| formula | space group | case | method | result |
|---|---|---|---|---|
| GeZr2C2Sn | I-4m2 | - | DFT (PBEsol) | formation energy 0.35 eV atom⁻¹ |
| MgZn5S6 | C222 | same cell size and shape as MgCd5S6 | hybrid DFT (HSE06) | calculated band gap Eg 2.62 eV |